Y2Ni2Cu3 (C2/m), (100) surface, 4.4 Å film by r2SCAN+rVV10 → DOS near E_F (about ±0.2 eV) 0.432 states/eV per atom
TiTaNiAu (P4mm, No. 99), (110) face, slab thickness = 9.0 Å by HISS → DOS near E_F (about ±0.2 eV) 0.489 states/eV per atom
Ta3Al2 (P4/mbm), (100) surface, 13.8 Å film by DFT (r2SCAN) → DOS near E_F (about ±0.2 eV) 0.554 states/eV per atom
Mg4Y3Cu2 (C2/m, No. 12), (100) face, slab thickness = 7.7 Å by MS1 (remark: doubtful) → DOS near E_F (about ±0.2 eV) 0.894 states/eV per atom
ThPtIn (P-62m, No. 189), (10-10) face, slab thickness = 19.5 Å by HSE03 → DOS near E_F (about ±0.2 eV) 0.526 states/eV per atom
HfNb2Sb (Cmcm, No. 63), (001) face, slab thickness = 5.3 Å by hybrid DFT (HSE06) → DOS near E_F (about ±0.2 eV) 0.689 states/eV per atom
W4C3 (R-3m, No. 166), (11-20) face, slab thickness = 4.5 Å by DFT (r2SCAN) → DOS near E_F (about ±0.2 eV) 0.562 states/eV per atom
MgRuIn2 (Cmcm, No. 63), (010) face, slab thickness = 10.5 Å by DFT (r2SCAN) → DOS near E_F (about ±0.2 eV) 0.355 states/eV per atom
NbPt2 (Immm, No. 71) by hybrid DFT (HSE06) → DOS near E_F (about ±0.2 eV) 0.428 states/eV per atom, average v_F 7.697 10⁵ m/s
LaRu2NiGa4 (R-3m, No. 166), (10-10) face, slab thickness = 3.6 Å by r2SCAN+rVV10 → DOS near E_F (about ±0.2 eV) 0.448 states/eV per atom
BaSrPdAg (F-43m, No. 216), (110) face, slab thickness = 16.2 Å by DFT-LDA → DOS near E_F (about ±0.2 eV) 0.670 states/eV per atom
Ru2Co3 (C2/m), (100) surface, 3.6 Å film by DFT-LDA → DOS near E_F (about ±0.2 eV) 1.928 states/eV per atom, spin polarization P close to the Fermi level -25.84 %, largest local magnetic moment (spin contribution) 1.751 Bohr magnetons